Within DFT-PBEsol, MoRh (Cmmm) is found to have a volume per atom of 14.4 Å³ per atom.